[GGA-PBEsol] FePdSnPb3 in C2: average nearest-neighbor distance around Pb (CN = 15) = 3.335 Å, average nearest-neighbor distance around Sn (CN = 15) = 3.329 Å